Calculated properties

Compound; System; Theory; Remark; Result
CeO2(111) with a Co2Si(100) overlayer; -; r2SCAN+rVV10; -; "shortest nearest-neighbour distance across the interface 1.80 Å; potential step due to the interface dipole -0.37 eV"
HfGe–AlGaN2(000-1) interface; -; r2SCAN with HSE06 band edges; this method failed its lab check; "electron Schottky barrier 1.69 eV; hole Schottky barrier 2.50 eV"
1L-PtSeTe/1L-PtSSe; -; r2SCAN+rVV10 with HSE06 band edges; this method failed a lab check: barrier for holes; hole barrier from PtSSe into PtSeTe -1.060 eV
TiB2–AlAs(001) interface; -; r2SCAN with HSE06 band edges; "this method failed a lab check: a barrier's change between two contacts on one III–V crystal; this method failed a lab check: a barrier's change between two nitrides or other such compounds on Si or Ge"; "electron Schottky barrier 0.72 eV; hole Schottky barrier 1.27 eV"
B substituting for Si at the type-B NiSi2(111)/Si(111) interface; at a coverage of 1.95 × 10¹⁴ atoms cm⁻²; r²SCAN; "a lone dopant may differ; an idealized interface; this method failed its lab check"; "substitutional impurity energy in the bulk of the silicon, referenced to the principal interfacial site 0.16 eV; E(Si site, 6th atomic layer of Si) − E(main interface site) 0.15 eV; energy for Si-site substitution in the third atomic layer of Si with respect to the main interfacial site 0.13 eV; relative energy (Si site in the 2nd Si atomic layer vs. main interface site) 0.02 eV; total energy with the impurity replacing Si in the first atomic layer of Si minus that with it at the main interface site 0.00 eV; energy difference (Si site in the 3rd atomic plane of NiSi2 minus main interface site) 0.65 eV"
Ba–GaP(001) interface; -; r2SCAN with HSE06 band edges; "this method failed a lab check: a barrier's change between two contacts on one III–V crystal; this method failed a lab check: a barrier's change between two nitrides or other such compounds on Si or Ge"; "electron Schottky barrier 1.23 eV; hole Schottky barrier 1.01 eV"
SrO(100) with a Ga(001) overlayer; -; r2SCAN+rVV10; -; "shortest nearest-neighbour distance across the interface 2.02 Å; potential step due to the interface dipole 2.78 eV"
single-layer ZrSe2 in contact with W(100); -; r2SCAN+rVV10; -; "unrelaxed separation energy per unit area 2.318 J/m²; interlayer spacing at the contact 2.057 Å; WF of the contact 4.257 eV; shift of the vacuum level caused by the 2D overlayer 0.796 eV"
MgAg(110) with a VIr3(110) overlayer; -; r2SCAN+rVV10; -; "separation work 3.66 J/m²; shortest nearest-neighbour distance across the interface 2.64 Å; ΔΦ (VIr3 relative to MgAg) 0.55 eV"
film of AgYTe2(100) on LaYO3(100); -; r2SCAN+rVV10 with HSE06 band edges; -; "hole barrier from AgYTe2 into LaYO3 2.17 eV; electron barrier from LaYO3 into AgYTe2 -2.75 eV"
P42/mnm IrO2(101) on P63mc CdSe(10-10); -; r2SCAN+rVV10; -; "shortest nearest-neighbour distance across the interface 2.31 Å; potential step due to the interface dipole 0.02 eV"
ZnAl2S4(110) with a Ca3SnO(110) overlayer; -; r2SCAN+rVV10; -; "separation work 1.43 J/m²; shortest nearest-neighbour distance across the interface 1.80 Å; potential step due to the interface dipole -2.14 eV"
crystalline MoW in contact with HfO2, with 4.5 O/nm² at the interface; -; r2SCAN with HSE06 band edges; "a learned potential made the glass; doubtful"; hole Schottky barrier 3.875 eV
CoF2(101) with a Pd2Si(11-21) overlayer; -; r2SCAN+rVV10; -; "shortest nearest-neighbour distance across the interface 1.79 Å; potential step due to the interface dipole 0.04 eV"
PdS2(001) with a LiTl(100) overlayer; -; r2SCAN+rVV10; this method failed a lab check: work of separation; separation work 1.03 J/m²
Ge/Al0.25Ga0.75As0.0625P0.625Sb0.3125 interface, (110) orientation, at the in-plane lattice constant of GaAs; -; HSE06 + SOC; -; "hole barrier from Ge into Al0.25Ga0.75As0.0625P0.625Sb0.3125 0.624 eV; theoretical band gap E_g of Ge 0.711 eV; theoretical band gap E_g of Al0.25Ga0.75As0.0625P0.625Sb0.3125 1.541 eV"
crystalline Mo3Ta on amorphous HfSiO4 with 2 O/nm² between them; -; r2SCAN with HSE06 band edges; "a learned potential made the glass; doubtful"; hole Schottky barrier 4.277 eV
Pmmn Cu3Al(100) on P42/mcm AgTaF6(102); -; r2SCAN+rVV10 with HSE06 band edges; this method failed a lab check: a barrier's change between two metals on one substrate; "electron Schottky barrier 2.63 eV; hole Schottky barrier 2.57 eV"
film of K2SiF6(110) on GdGaO3(001); -; r2SCAN+rVV10 with HSE06 band edges; 4f levels left out; "hole barrier from K2SiF6 into GdGaO3 -3.34 eV; electron barrier from GdGaO3 into K2SiF6 1.04 eV"
CeO2(111)/Cd(0001) interface; -; r2SCAN+rVV10 with HSE06 band edges; -; electron Schottky barrier 0.86 eV
InAlAs2/MgO interface; -; r2SCAN with hybrid band edges; "a learned potential made the glass; this method failed its lab check"; "electron barrier from InAlAs2 into MgO 1.332 eV; hole barrier from InAlAs2 into MgO 2.968 eV"
CdxMg1−xS (x = 0.3125)/MgS interface, (001) orientation, at the in-plane lattice constant of GaAs; -; HSE06 + SOC; -; "electron barrier from Cd0.3125Mg0.6875S into MgS 0.604 eV; hole barrier from Cd0.3125Mg0.6875S into MgS 0.404 eV; theoretical band gap E_g of Cd0.3125Mg0.6875S 3.526 eV; theoretical band gap E_g of MgS 4.534 eV"
LaxBi1−xInO3 (x = 0.5)/PbHfO3 interface, (001) orientation, at the in-plane lattice constant of SrZr0.75Ge0.25O3; -; a dielectric-dependent hybrid + SOC; this method failed a lab check: barrier for electrons; electron barrier from La0.5Bi0.5InO3 into PbHfO3 -0.476 eV
largely disordered Zr3Ni on amorphous HfO2 with 7 O/nm² between them; -; r2SCAN with HSE06 band edges; "a learned potential made the glass; doubtful"; hole Schottky barrier 4.572 eV